PBEsol run on GaSb (F-43m), in uniaxial strain normal to (111), lateral lattice held finished: Cauchy stress at 16.5% tensile strain = 9.55 GPa, Cauchy stress at 18% tensile strain = 9.51 GPa, Cauchy stress at 18.8% tensile strain = 9.27 GPa, Cauchy stress at 19.5% tensile strain = 9.06 GPa, Cauchy stress at 21% tensile strain = 8.48 GPa
PBEsol on r2SCAN geometries run on Al2Au (Fm-3m), Ta diffusion via vacancies, substitutional on the Al site, paired with V_Al (remark: not checked against measurements) finished: solute–vacancy binding energy (positive = attractive) = 0.36 eV